nickel manganite in Cm was studied in r2SCAN+U, where its formation enthalpy equals -1.76 eV atom⁻¹.
titanium monosilicide in P2₁3 was studied in r²SCAN, where its ρ equals 4.14 g/cc, its E_hull (compound itself excluded from the hull) equals 323 meV per atom, its cohesive energy equals 5.15 eV atom⁻¹ and its density of states at the Fermi level equals 0.90 per eV per atom. Measurements on TiSi (FeB type, Pnma) find a density of 4.34 g/cm³.
aluminium phosphate in P2₁ was studied in r2SCAN0, where its formation enthalpy equals -2.94 eV atom⁻¹. In the lab, AlPO4 (phase not stated) shows a formation enthalpy of -1733.8 kJ/mol (single crystal, 298 K).
Within r²SCAN, Mn2Ni3Ga in C2/m is found to have a rigidity modulus of 72 GPa and a modulus of elasticity of 188 GPa.